We ran PBEsol+U on rhombohedral calcium rhodium fluoride (CaRhF6) (R-3) and found that its electronic contribution to the dielectric constant is 2.62, its ionic permittivity is 2.98, its index of refraction is 1.62, its birefringence Δn is 0.031, its reflectance R (hν < Eg) is 0.056 and its clamped-ion polarisability is 10.1 Å³ per formula unit.

We ran DFT-HSE06 on ZnAl10O16 (R3m) and found that its electronic contribution to the dielectric constant is 2.99, its index of refraction is 1.73, its birefringence Δn is 0.015, its reflectance R (hν < Eg) is 0.072 and its clamped-ion polarisability is 23.9 Å³ per formula unit.

We ran DFT-r2SCAN on Mg2ZnN2 (I4/mmm) and found that its total (electronic + ionic) dielectric constant is 12.4.

When n-type carriers in monoclinic barium bismuth oxide (Ba2Bi2O5) (P21/c) is calculated with HSE06 with spin–orbit coupling, the peak relaxation-time-normalized power factor at 300 K is 3.2 ×10¹⁰ W/(m K² s), the peak relaxation-time-normalized power factor at 600 K is 8.7 ×10¹⁰ W/(m K² s) and the peak relaxation-time-normalized power factor at 900 K is 14 ×10¹⁰ W/(m K² s).

When NdPS (Pnma) (at 600 K) is calculated with DFT-r2SCAN, the v_median of heat carriers along the axis of largest κ is 2.0 km/s and the median phonon lifetime (heat-carrying modes, κ_max direction) is 5.6 ps.

We ran r²SCAN with spin–orbit coupling on electrons in LuBiO3 (C2/c) and found that its peak relaxation-time-normalized power factor at 300 K is 5.4 ×10¹⁰ W/(m K² s), its peak relaxation-time-normalized power factor at 600 K is 15 ×10¹⁰ W/(m K² s) and its peak relaxation-time-normalized power factor at 900 K is 24 ×10¹⁰ W/(m K² s).

We ran HSE06 with spin–orbit coupling on hole transport in orthorhombic inverse perovskite Sr3SiO and found that its Seebeck coefficient α for a doping density of 1e+18/cm³ at 900 K is 354 uV/K, its Seebeck coefficient α for a doping density of 1e+19/cm³ at 900 K is 401 uV/K, its Seebeck coefficient α for a doping density of 1e+20/cm³ at 900 K is 216 uV/K and its Seebeck coefficient α for a doping density of 1e+21/cm³ at 900 K is 69 uV/K.

We ran DFT-r2SCAN on trigonal silver platinum iridium oxide (AgPtIrO6) (P-31c) (at 600 K) and found that its median velocity of phonons carrying heat along the worst-conducting direction is 1.3 km/s and its median relaxation time τ of the heat carriers in the most thermally resistive direction is 8.9 ps.

When β-GaO(OH) (Pmn21) is calculated with DFT-r2SCAN, the electronic contribution to the dielectric constant is 3.64, the ionic permittivity is 8.23, the index of refraction is 1.91, the birefringence Δn is 0.014, the reflectance R (hν < Eg) is 0.098 and the clamped-ion polarisability is 3.53 Å³ per formula unit. Experiment gives GaO(OH) (orthorhombic, Pnma) a refractive index of 1.84 (single value).

We ran DFT-r2SCAN on ilmenite-type zinc metastannate (remark: without LO-TO splitting) and found that its ω_max(Γ) is 633 cm-1.

When cubic boron nitride is calculated with DFT-r2SCAN, the elastic stiffness C11 is 824 GPa, the elastic stiffness C12 is 177 GPa and the elastic stiffness C44 is 468 GPa. In the lab, BN (F-43m) shows a C11 of 820 GPa (cubic, 298 K), a C12 of 190 GPa (cubic (c-BN)) and a C44 of 480 GPa (cubic).

When rhombohedral rubidium bismuth sulfide (RbBiS2) (R-3m) (at 300 K) is calculated with r²SCAN+rVV10, the wavenumber below which vibrational modes carry 50% of the heat current is 47 cm-1 and the wavenumber below which vibrational modes carry 90% of the heat current is 104 cm-1.